P substituting for Ir at the Σ3 (111)[1-10] symmetric tilt grain boundary in CsCl-type IrAl, one solute atom per 0.62 nm²; PBEsol (remark: not checked against measurements); segregation energy from a substitutional site in bulk IrAl (negative if bound) (most stable site) -1.75 eV